[r2SCAN+rVV10//rev-vdW-DF2] an adlayer of CH2CHCHCH2 on Rh(100), 1.16 nm² cell: mean adsorption energy per adsorbate (negative if bound) (0.9 per nm²) = -3.12 eV, mean adsorption energy per adsorbate (negative if bound) (1.7 per nm²) = -3.08 eV, mean adsorption energy per adsorbate (negative if bound) (2.6 per nm²) = -3.01 eV, mean adsorption energy per adsorbate (negative if bound) (3.4 per nm²) = -2.91 eV
[RPBE//rev-vdW-DF2] adsorbed layer of 1,3-C6H8 on Ir(100), 1.86 nm² cell, chd: 1,3-cyclohexadiene (remark: not checked against measurements; a forced packing, past saturation): mean adsorption energy per adsorbate (negative if bound) (3.2 per nm²) = -0.45 eV, mean adsorption energy per adsorbate (negative if bound) (4.3 per nm²) = 0.48 eV